Calculated properties

zinc blende GeC in F-43m was studied in r2SCAN, where its calculated band gap equals 1.90 eV.